Simulation summary

1. 4H-SiC (P63mc), B on C's site next to interstitial F, in its lowest form at each charge: DD-r2SCAN (remark: not checked against measurements) (+1/0) thermodynamic transition level above the valence band edge 0.74 eV, pressure coefficient of the (+1/0) transition level relative to the valence band maximum 5 meV/GPa, pressure coefficient of the depth of the (+1/0) charge transition level below the conduction band edge -2 meV/GPa
2. monoclinic ScAl<sub>7</sub>N<sub>8</sub> (Cm), substitutional Ag impurity at the Sc site, alloy with an ordered atomic arrangement: HSE06 (remark: less sure for a partly filled d or f shell; the host's gap may be too narrow) (+1/0) thermodynamic transition level above the valence band edge 1.30 eV, (+1/0) thermodynamic transition level below the conduction band edge 4.07 eV, (0/-1) thermodynamic transition level above the valence band edge 1.96 eV, (0/-1) thermodynamic transition level below the conduction band edge 3.42 eV, (-1/-2) thermodynamic transition level above the valence band edge 2.61 eV, (-1/-2) thermodynamic transition level below the conduction band edge 2.76 eV
3. monoclinic GaAl<sub>7</sub>N<sub>8</sub> (Cm), substitutional Sb impurity at the Al site, chemically ordered alloy, 4b site, 4 N neighbors, mean bond length 1.89 Å: G0W0@r2SCAN + r2SCAN relaxation energies (remark: an unsure finite-size correction; the host's gap may be too narrow; not converged with the cell's size; not checked against measurements) (+2/+1) thermodynamic transition level above the valence band edge 3.35 eV
4. fluorite calcium difluoride, substitutional Hf impurity at the Ca site: r2SCAN with HSE06 band edges (remark: spin-orbit coupling matters here, and is left out; less sure for a partly filled d or f shell; the host's gap may be too narrow) (+2/+1) thermodynamic transition level above the valence band edge 6.98 eV, (+2/+1) thermodynamic transition level below the conduction band edge 2.47 eV, (-1/-2) thermodynamic transition level above the valence band edge 9.06 eV, (-1/-2) thermodynamic transition level below the conduction band edge 0.38 eV
5. wurtzite AlN (P63mc), Ir on Al's site: G0W0@r2SCAN + r2SCAN relaxation energies (remark: spin-orbit coupling matters here, and is left out; less sure for a partly filled d or f shell; the host's gap may be too narrow; not converged with the cell's size; not checked against measurements) (+2/+1) thermodynamic transition level above the valence band edge 1.82 eV
6. GaN (gallium(III) nitride), substitutional Ti impurity at the Ga site: r2SCAN with HSE06 band edges + a polaron self-interaction correction (remark: less sure for a partly filled d or f shell; the host's gap may be too narrow; this method missed its lab check) (+1/0) thermodynamic transition level above the valence band edge 2.93 eV, (+1/0) thermodynamic transition level below the conduction band edge 0.29 eV
7. ZnO (zinc(II) oxide), pair made of the H interstitial and a substitutional Cu impurity at the Zn site, most stable configuration of each charge state: r²SCAN (remark: not checked against measurements) (+1/0) thermodynamic transition level above the valence band edge 0.73 eV, pressure coefficient of the (+1/0) transition level relative to the valence band maximum -11 meV/GPa, pressure coefficient of the depth of the (+1/0) charge transition level below the conduction band edge 22 meV/GPa
8. ZnInGaO4 (R3m), interstitial H: DD-RSH-CAM + a hydrogenic model with r2SCAN's band mass (remark: a lower state may be missing; the host's gap may be too wide; this method missed its lab check) (+1/0) thermodynamic transition level above the valence band edge 4.44 eV, (+1/0) thermodynamic transition level below the conduction band edge 0.03 eV
9. α-gallia (R-3c), substitutional P impurity at the O site: DD-RSH-CAM (remark: a charge may not be stable; the host's gap may be too wide; this method missed its lab check) (+5/+4) thermodynamic transition level above the valence band edge 3.29 eV, (+5/+4) thermodynamic transition level below the conduction band edge 2.61 eV, (+4/+3) thermodynamic transition level above the valence band edge 3.47 eV, (+4/+3) thermodynamic transition level below the conduction band edge 2.44 eV
10. free-standing 2H-MoS<sub>2</sub> monolayer with an adsorbed Y atom: HSE06 (remark: the same atoms are lower as another defect; such values missed their lab check) (+1/0) thermodynamic transition level above the valence band edge 1.49 eV, (+1/0) thermodynamic transition level below the conduction band edge 0.74 eV, vacuum-referenced (+1/0) charge transition level -4.89 eV, (0/-1) thermodynamic transition level above the valence band edge 2.36 eV, (0/-1) thermodynamic transition level below the conduction band edge -0.14 eV, vacuum-referenced (0/-1) charge transition level -4.01 eV
11. zinc-blende GeSi (F-43m), substitutional Ni impurity at the Si site: HSE06 (remark: less sure for a partly filled d or f shell; a charge may not be stable; this method missed its lab check) (-1/-2) thermodynamic transition level above the valence band edge 0.93 eV, (-1/-2) thermodynamic transition level below the conduction band edge 0.16 eV
12. cubic boron monoarsenide, Cr interstitial: DD-RSH-CAM (remark: a lower state may be missing; less sure for a partly filled d or f shell; this method missed its lab check) (+1/0) thermodynamic transition level above the valence band edge 1.42 eV, (+1/0) thermodynamic transition level below the conduction band edge 0.37 eV
13. quartz (silicon dioxide) (P3<sub>2</sub>21), As interstitial: DD-RSH-CAM (remark: a lower state may be missing; the host's gap may be too wide; this method missed its lab check) (+3/+2) thermodynamic transition level above the valence band edge 3.11 eV, (+3/+2) thermodynamic transition level below the conduction band edge 7.81 eV, (+2/+1) thermodynamic transition level above the valence band edge 4.76 eV, (+2/+1) thermodynamic transition level below the conduction band edge 6.17 eV, (+1/0) thermodynamic transition level above the valence band edge 5.12 eV, (+1/0) thermodynamic transition level below the conduction band edge 5.80 eV
14. anosovite-type tritantalum pentanitride, F interstitial: HSE06 (remark: a lower state may be missing; the guest may have taken a host atom's site; this method missed its lab check) (+3/+1) thermodynamic transition level above the valence band edge 0.90 eV, (+3/+1) thermodynamic transition level below the conduction band edge 1.37 eV, (+1/-1) thermodynamic transition level above the valence band edge 1.32 eV, (+1/-1) thermodynamic transition level below the conduction band edge 0.95 eV
15. orthorhombic ZrO<sub>2</sub> (zirconium oxide) (Pca2<sub>1</sub>), substitutional La impurity at the Zr site: HSE06 (remark: less sure for a partly filled d or f shell; the host's gap may be too narrow; not checked against measurements) (+1/-1) thermodynamic transition level above the valence band edge 0.98 eV, (+1/-1) thermodynamic transition level below the conduction band edge 4.55 eV
16. monoclinic hafnium dioxide, pair made of an O interstitial and a substitutional Ti impurity at the Hf site, most stable configuration of each charge state: DD-r2SCAN (remark: not checked against measurements) (0/-2) thermodynamic transition level above the valence band edge 2.77 eV, pressure coefficient of the (0/-2) transition level relative to the valence band maximum 4 meV/GPa, pressure coefficient of the depth of the (0/-2) charge transition level below the conduction band edge 4 meV/GPa
17. hexagonal boron nitride, substitutional Mn impurity at the B site: HSE06 (remark: less sure for a partly filled d or f shell; the host's gap may be too narrow; this method missed its lab check) (+1/0) thermodynamic transition level above the valence band edge 1.81 eV, (+1/0) thermodynamic transition level below the conduction band edge 3.71 eV, (0/-1) thermodynamic transition level above the valence band edge 3.31 eV, (0/-1) thermodynamic transition level below the conduction band edge 2.20 eV
18. cubic strontium titanium oxide (Pm-3m), substitutional Mo impurity at the Ti site: r2SCAN with HSE06 band edges (remark: less sure for a partly filled d or f shell; a charge may not be stable; the host's gap is unsure) (0/-1) thermodynamic transition level above the valence band edge 2.86 eV, (0/-1) thermodynamic transition level below the conduction band edge 0.47 eV
19. monoclinic HfZrO<sub>4</sub> (hafnium zirconate) (Pc), vacancy on the Zr sublattice, spin-polarized, total moment 0 μB at charge state -2 and 1 μB at charge state -3, not the lowest-energy structure but a metastable one at charge state -3: HISS (remark: one charge is never the lowest (negative U); this method missed its lab check) (-2/-3) thermodynamic transition level above the valence band edge 2.66 eV, (-2/-3) thermodynamic transition level below the conduction band edge 3.83 eV
20. β-trisilicon tetranitride (P6<sub>3</sub>/m), Fe interstitial, spin-polarized, total moment 2 μB at charge state 0 and 3 μB at charge state -1, not the lowest-energy structure but a metastable one at charge state -1: r²SCAN (remark: this method missed its lab check) (0/-1) thermodynamic transition level above the valence band edge 4.66 eV, (0/-1) thermodynamic transition level below the conduction band edge 0.33 eV
21. C substituting for O in free-standing monolayer BiOCl: HSE06 (remark: one charge is never the lowest in HSE06 (negative U); such values missed their lab check) (0/-1) thermodynamic transition level above the valence band edge 2.12 eV, (0/-1) thermodynamic transition level below the conduction band edge 1.65 eV, vacuum-referenced (0/-1) charge transition level -6.05 eV, (-1/-2) thermodynamic transition level above the valence band edge 1.75 eV, (-1/-2) thermodynamic transition level below the conduction band edge 2.02 eV, vacuum-referenced (-1/-2) charge transition level -6.43 eV
22. GaAs (gallium(III) arsenide), Cl interstitial: DD-RSH-CAM (remark: a lower state may be missing; spin-orbit coupling matters here, and is left out; this method missed its lab check) (+1/-1) thermodynamic transition level above the valence band edge 1.00 eV, (+1/-1) thermodynamic transition level below the conduction band edge 0.58 eV
23. Sn_Se in free-standing monolayer 2H-MoSe<sub>2</sub>: r2SCAN+rVV10 (remark: such values missed their lab check) (-1/-2) thermodynamic transition level above the valence band edge 1.93 eV, (-1/-2) thermodynamic transition level below the conduction band edge -0.36 eV, vacuum-referenced (-1/-2) charge transition level -3.65 eV
24. CuAu-I GaAlAs<sub>2</sub>, substitutional Pb impurity at the Ga site, alloy with an ordered atomic arrangement: DD-RSH-CAM (remark: spin-orbit coupling matters here, and is left out; this method missed its lab check) (+1/0) thermodynamic transition level above the valence band edge 1.45 eV, (+1/0) thermodynamic transition level below the conduction band edge 0.58 eV, (0/-1) thermodynamic transition level above the valence band edge 1.74 eV, (0/-1) thermodynamic transition level below the conduction band edge 0.29 eV
25. α-arsenic(III) selenide, substitutional Al impurity at the As site, 4e site, 3-fold Se coordination, ⟨d⟩ = 2.42 Å: HSE06 (remark: a charge may not be stable; a lower state may be missing) (0/-2) thermodynamic transition level above the valence band edge 1.88 eV, (0/-2) thermodynamic transition level below the conduction band edge 0.18 eV
26. an extra Al atom in silicon-rich hydrogenated amorphous silicon nitride (SiN:H) with 13% H, mean over cells' lowest sites: r2SCAN+rVV10 on r2SCAN geometries (remark: not checked against measurements; the glass is a bond-switching model; a charge between them is left out, as it didn't stay on the guest; inside a band) (+3/+1) thermodynamic transition level above the valence band edge -0.36 eV
27. GeSi3 (P-4m2), K on Si's site, an ordered alloy, on the 2g site with 2 Si + 2 Ge neighbours at a mean 2.38 Å: r2SCAN with HSE06 band edges (remark: this method missed its lab check) (+1/0) thermodynamic transition level above the valence band edge 0.27 eV, (+1/0) thermodynamic transition level below the conduction band edge 0.65 eV
28. vacancy of Se beside a vacancy of Se across the layer in free-standing monolayer SnSe (puckered): r2SCAN+rVV10 + spin-orbit coupling (remark: such values missed their lab check) (0/-1) thermodynamic transition level above the valence band edge 0.92 eV, (0/-1) thermodynamic transition level below the conduction band edge 0.39 eV, vacuum-referenced (0/-1) charge transition level -3.73 eV
29. InP (indium(III) phosphide), substitutional Ru impurity at the In site: r2SCAN+rVV10 with HSE06 band edges (remark: less sure for a partly filled d or f shell; a charge may not be stable) (0/-1) thermodynamic transition level above the valence band edge 1.41 eV, (0/-1) thermodynamic transition level below the conduction band edge 0.01 eV
30. alpha-aluminum trifluoride, Mo interstitial: DD-RSH-CAM (remark: a lower state may be missing; less sure for a partly filled d or f shell; an unsure finite-size correction; the carriers may be the host's own; a charge may not be stable; the host's gap may be too wide; this method missed its lab check) (+5/+4) thermodynamic transition level above the valence band edge 2.57 eV, (+5/+4) thermodynamic transition level below the conduction band edge 12.95 eV
31. rhombohedral yttrium oxide fluoride, N interstitial: r2SCAN with HSE06 band edges (remark: a lower state may be missing; an unsure finite-size correction; the carriers may be the host's own; a charge may not be stable; the host's gap may be too narrow) (+3/+2) thermodynamic transition level above the valence band edge 0.90 eV, (+3/+2) thermodynamic transition level below the conduction band edge 5.74 eV
32. ZnSe (zinc(II) selenide), substitutional Fe impurity at the Zn site: HSE06 (remark: less sure for a partly filled d or f shell; the host's gap may be too narrow; this method missed its lab check) (+1/0) thermodynamic transition level above the valence band edge 0.31 eV, (+1/0) thermodynamic transition level below the conduction band edge 2.12 eV; vs expt.: ZnSe (F-43m): defect level above the valence band = 1.25 eV (for Fe, donor (0/+), substitutional on cation site), defect level above the valence band = 1.1 eV (for Fe, donor (0/+), substitutional on cation site)